First-principles data

HISS run on K₂Ag₂SeTe in P6̄m2 finished: average electron effective mass = 0.17 m0
DFT (LDA) run on Sr6ZrO8 in Fm-3m, at 8 GPa finished: calculated electronic band gap = 3.75 eV
HISS+SOC run on Ba₂CaSnTe₄ in P2/m finished: calculated electronic band gap = 2.00 eV
r²SCAN+rVV10 run on Ni₂PtAg₃Bi₆ in R3̄ finished: DOS within ~0.4 eV of EF = 0.368 states/eV per atom, mixing energy relative to PtAgBi₂ and NiAgBi₂ in the P3̄m1 structure = 1.228 meV atom⁻¹
DFT-PBEsol run on Nb₄Rh₄Bi₃Sb in P4̄3m finished: lowest ω_opt(Γ) (< 0 if imaginary) = 46.57 cm⁻¹
LMBJ run on Al₄AsP₃ in Pmm2 finished: calculated electronic band gap = 2.07 eV
DFT-r2SCAN run on Ag in Fm-3m, +3% biaxial strain in the (111) plane finished: in-plane ρλ product = 8.877 10⁻¹⁶ Ω m², ρ0λ along c = 8.428 10⁻¹⁶ Ω m², mean in-plane stress σ∥ (positive = tensile) = 4.134 GPa
DFT-r2SCAN run on Hf4SnPbAs6 in I-42m finished: B0 = 108 GPa
DFT-r2SCAN run on InGa₃NAs₃ in Cm finished: highest zone-center phonon frequency of the computed cell = 516.6 cm⁻¹, mixing energy relative to Ga₄NAs₃ and In₄NAs₃ in the Cm structure = 56.39 meV atom⁻¹
MACE-MPA-0 (machine-learned potential) run on AuPd₃In₂ in Amm2 finished: ΔHf = -0.44 eV per atom
RPA@r²SCAN run on MgZnP in C2/m finished: ΔHf = -0.43 eV per atom
r²SCAN+D3(BJ)+SOC run on Rh₃PtAl₄ in Pmmm, external pressure of 3 GPa finished: DOS within ~0.2 eV of EF = 0.251 states/eV per atom
DFT-r2SCAN run on Ag₂AlAsS₄ in P1 finished: direction-averaged hole mass mh (harmonic mean) = 1.011 m0
rev-vdW-DF2 run on FePt₂Ni in P4/mmm, -2.25% [001] uniaxial strain, lateral dimensions fixed finished: magnetization M = 1.15 μ_B/atom
DFT-r2SCAN run on Mg2PN3 in Cmc21, +1% uniaxial strain along [001] finished: total (electronic + ionic) dielectric constant = 9.2
DFT-PBEsol run on CaMg3SnN4 in Cm (remark: doubtful) finished: mean high-frequency relative permittivity = 6.528, zero-frequency electronic refractive index (directional average) = 2.555